Simulation summary

Compound & Symmetry & Theory & Remark & Result \\
\hline
trigonal Hf$_{6}$O & P$\bar{3}$1c & SevenNet-0 (machine-learned potential) & - & Voigt–Reuss–Hill shear modulus 20.55 GPa; polycrystalline Young's modulus (Hill) 57.15 GPa; elastic stiffness coefficient c$_{11}$ 107.8 GPa; elastic stiffness coefficient c$_{12}$ 82.00 GPa; elastic stiffness coefficient c$_{13}$ 65.28 GPa; elastic stiffness coefficient c$_{33}$ 142.6 GPa \\
orthorhombic CoMg$_{4}$Ni & C222 & EAM (force field) & doubtful: it relaxed to a cell whose proportions differ from the given one's by over 8% & Voigt–Reuss–Hill shear modulus 16.06 GPa; polycrystalline Young's modulus (Hill) 44.37 GPa; highest Γ-point phonon frequency of the simulation cell 319.7 1/cm; ΔH$_{mix}$ relative to Mg$_{2}$Ni (P6222) and Mg$_{2}$Co (P6222) 0.290 meV atom⁻¹ \\
GaAlNP & P2221 & DFT (LDA) & - & highest Γ-point phonon frequency of the simulation cell 558.0 1/cm \\
orthorhombic FeNi$_{2}$Zn & Pmmm & DFT-PBE & - & calculated energy band gap 0.00 eV \\